First-principles data

Crystal  Functional  Energy from the start [eV]
Si: the Si(001) surface with 3 N and 2 H added, structure 59ba16  Ours   (PBEsol)  -0.69
HfO2: monoclinic HfO2 with 2 Al added, and 2 Hf and 1 O removed, structure 06f1b6  Ours   (PBEsol)  -0.79
GaN: the GaN(10−10) surface with 2 O and 1 H added, and 1 N removed, structure 1a788d  Ours   (PBEsol)  -0.35
SiO2: α-quartz with 1 O and 3 H added, and 1 Si removed, structure e75e5a  Ours   (PBEsol)  1.51